* La₃NSb (#194): r2SCAN+rVV10 net magnetic moment μ 0.11 μ_B/atom
* F₁₁Mo₂Y (#72): r2SCAN+U net magnetic moment μ 0.00 μ_B/atom
* Ag₂F₆Ru (#128): r2SCAN net magnetic moment μ 0.00 μ_B/atom
* MnNbRu₂ (#123): r2SCAN net magnetic moment μ 1.00 μ_B/atom
* Ca2Ni4RuGe3 (P-4m2): r2SCAN net magnetic moment μ 0.00 μ_B/atom
* Au₂CuF₈ (#14): r2SCAN net magnetic moment μ 0.09 μ_B/atom
* B₄O₈U (#15): r2SCAN+U net magnetic moment μ 0.15 μ_B/atom
* Ga₅RuU (#123): r2SCAN net magnetic moment μ 0.00 μ_B/atom
* CeNa₃Pu₂S₆ (#12): r2SCAN net magnetic moment μ 0.92 μ_B/atom
* F₉Li₂Rb₃Y (#164): r2SCAN net magnetic moment μ 0.07 μ_B/atom
* MnRh₃ (#221): r2SCAN net magnetic moment μ 0.00 μ_B/atom
* B₇MnSc₃ (#63): r2SCAN net magnetic moment μ 0.00 μ_B/atom
* O₅PaPbV (#15): r2SCAN net magnetic moment μ 0.25 μ_B/atom
* Mn₂RuSe₄ (#12): r2SCAN net magnetic moment μ 1.14 μ_B/atom
* K₆NpO₆ (#148): r2SCAN net magnetic moment μ 0.08 μ_B/atom
* CoIr (#62): r2SCAN net magnetic moment μ 1.04 μ_B/atom
* LiAc3V2O9 (C2): r2SCAN+U net magnetic moment μ 0.00 μ_B/atom
* Ac₂Ba₂Fe₄O₁₁ (#65): r2SCAN+U net magnetic moment μ 0.00 μ_B/atom
* CrEuF₅ (#14): r2SCAN+U net magnetic moment μ 1.43 μ_B/atom
* Br₈CsLi₂Tc (#2): r2SCAN+rVV10 net magnetic moment μ 0.00 μ_B/atom
* F₆IrNaNi (#163): r2SCAN+U net magnetic moment μ 0.22 μ_B/atom
* EuKSe₄V (#11): r2SCAN+rVV10 net magnetic moment μ 1.00 μ_B/atom
* Ce₃LaP₆Th₂ (#12): r2SCAN+rVV10 net magnetic moment μ 0.00 μ_B/atom
* I₆TaV (#162): r2SCAN+U+rVV10 net magnetic moment μ 0.25 μ_B/atom